Computed values

1. GaAl3P4 (space group P-43m), Se on P's site, an ordered alloy, with the pure elements as reservoirs: r2SCAN with HSE06 band edges (remark: not checked against measurements) midgap formation energy -0.30 eV, q minimizing the formation energy E_f(q) at EF = Eg/2 above the VBM 1 e
2. As₂Se₃ (space group C2/m, no. 12), calcium substitutional on arsenic (Ca_As), 4i Wyckoff site, 6 Se neighbours, mean distance 2.68 Å, chemical potentials set to the elemental phases: rev-vdW-DF2 with HSE06 band edges (remark: not checked against measurements) midgap formation energy -3.27 eV, q minimizing the formation energy E_f(q) at EF = Eg/2 above the VBM -1 e
3. 2H-MoTe₂ (space group P6₃/mmc, no. 194), gold interstitial defect (Auᵢ), using elemental reference phases for the atomic chemical potentials: HSE06 (remark: a lower state may be missing; not checked against measurements) midgap formation energy 1.64 eV, q minimizing the formation energy E_f(q) at EF = Eg/2 above the VBM 1 e, formation energy at the VBM for charge state +1 1.03 eV, formation energy at the VBM for charge state -1 3.07 eV
4. rutile MgF₂ (space group P4₂/mnm, no. 136), selenium substitutional on fluorine (Se_F), using elemental reference phases for the atomic chemical potentials: rev-vdW-DF2 with HSE06 band edges (remark: not checked against measurements) midgap formation energy 8.36 eV, q minimizing the formation energy E_f(q) at EF = Eg/2 above the VBM 0.00 e
5. ZnSe, palladium substitutional on zinc (Pd_Zn), using elemental reference phases for the atomic chemical potentials: r2SCAN with HSE06 band edges (remark: not checked against measurements) midgap formation energy 2.48 eV, q minimizing the formation energy E_f(q) at EF = Eg/2 above the VBM 0.00 e
6. Ga₃AlP₄ (space group P4̄3m, no. 215), arsenic substitutional on gallium (As_Ga), ordered compound, μi set to the pure elements: HSE06 (remark: not checked against measurements) midgap formation energy 2.87 eV, q minimizing the formation energy E_f(q) at EF = Eg/2 above the VBM 1 e, formation energy at the VBM for charge state +2 0.88 eV, formation energy at the VBM for charge state +1 1.72 eV, formation energy at the VBM for charge state 0 2.98 eV
7. MgZn₇Se₈ (space group F4̄3m, no. 216), rhenium substitutional on magnesium (Re_Mg), ordered compound, μi set to the pure elements: r2SCAN with HSE06 band edges (remark: not checked against measurements) midgap formation energy 5.34 eV, q minimizing the formation energy E_f(q) at EF = Eg/2 above the VBM 1 e
8. rhombohedral Sb₂Te₃ (space group R3̄m, no. 166), tungsten interstitial defect (Wᵢ), using elemental reference phases for the atomic chemical potentials: rev-vdW-DF2 with HSE06 band edges (remark: an unsure finite-size correction; a lower state may be missing; not checked against measurements) midgap formation energy 2.77 eV, q minimizing the formation energy E_f(q) at EF = Eg/2 above the VBM 0.00 e